Simulation summary

Si₂SnGe [Cc, #9]
functional: r2SCAN+rVV10
excess enthalpy over a mechanical mixture of C2/c SiGe and C2/c SiSn: 8.764 meV/atom